Simulation summary

Q: What does MS2 give for CNTa2Ti2 in Pm?
A: The density of states within about 0.2 eV of the Fermi level is 0.477 states/eV per atom.

Task: estimate the LDA result for WMoO5 in Amm2.
Answer: density of states within about 0.2 eV of the Fermi level 0.278 states/eV per atom

Task: estimate the LDA result for Si3CGe2 in P3m1.
Answer: density of states within about 0.2 eV of the Fermi level 0.133 states/eV per atom

Q: What does LDA give for ordered PdSe0.5Te0.5 in P-6m2 (-2% biaxial strain in the (0001) plane)?
A: The density of states within about 0.2 eV of the Fermi level is 0.538 states/eV per atom.

Task: estimate the LAK result for PtRhW6 in P4/mmm (+2% biaxial strain in the (001) plane).
Answer: density of states within about 0.2 eV of the Fermi level 0.814 states/eV per atom

Q: What does LDA give for CPbSiSn in R3m?
A: The density of states within about 0.2 eV of the Fermi level is 0.328 states/eV per atom.

Q: What does PBE give for HfNTi in Pmn21 (+3.6% uniaxial strain along [010]) (remark: doubtful: the average over energy may be far from the value at the Fermi level itself, and can even change the other way)?
A: The density of states within about 0.2 eV of the Fermi level is 0.503 states/eV per atom.

Q: What does PBE give for ordered Au3Sn0.5Ge0.5 in Pmm2?
A: The density of states within about 0.2 eV of the Fermi level is 0.287 states/eV per atom.